First-principles data

a wurtzite Al0.67Sc0.33N(0001) thin-film capacitor with its top and bottom Mo(110) electrodes shorted together (8 cation planes thick, ordered alloy with zigzag chains of the rarer cation, bcc Mo strained to fit the film, single domain, with Ti in place of the metal of the electrode's first plane at its top interface, at the top electrode) was studied in TASK on r²SCAN+rVV10 geometries (remark: the same calculation in r2SCAN+rVV10 missed its lab check; an interface reacted; includes any change in the interface's bonding), where its change in electron Schottky barrier height on polarization reversal (P away from minus toward the electrode) equals -0.45 eV.
Within PBEsol + non-self-consistent spin-orbit coupling on rescaled r²SCAN geometries, CTa (Fm-3m) (remark: not checked against measurements) is found to have an area-normalised bulk conductance in the ballistic limit ([001] direction, 300 K) of 0.948 ×10¹⁵ S/m².
Within HSE06 on r²SCAN+rVV10 geometries, oxygen-deficient layered hexagonal ZnO (no buckling allowed) with Na at a cation fraction of 4.17% compensated by vacancies at 2.08% of the oxygen positions (stress-free, one quasi-random Zn46Na2O47 cell) (remark: not checked against measurements) is found to have a total energy relative to the wurtzite structure of 108.1 meV per formula unit.
B out-diffusion at the Al/Ru-terminated RuAl(110) surface (1.3 B atoms/nm², from its most stable site up to 2.15 Å deep to that on the surface) was studied in r²SCAN+rVV10 + harmonic transition-state theory on rescaled rev-vdW-DF2 geometries and vibrations (remark: not checked against measurements; the slab may have a lower magnetic state), where its base-10 logarithm of the rate constant in s⁻¹ at 200 °C equals 10.0, its base-10 logarithm of the rate constant in s⁻¹ at 300 °C equals 10.5 and its base-10 logarithm of the rate constant in s⁻¹ at 400 °C equals 10.9.